Calculated properties

ScLa6Ca (#123) by r2SCAN => (ρλ)_max (worst transport axis) 52.4 ×10⁻¹⁶ Ω m²
Ba2Pt4AuAs3 (P-4m2) by r2SCAN => (ρλ)_max (worst transport axis) 39.7 ×10⁻¹⁶ Ω m²
Mg2LaSr (#123) by r2SCAN => (ρλ)_max (worst transport axis) 51.7 ×10⁻¹⁶ Ω m²
Zn2Cu3 (#43) by r2SCAN => (ρλ)_max (worst transport axis) 11.7 ×10⁻¹⁶ Ω m²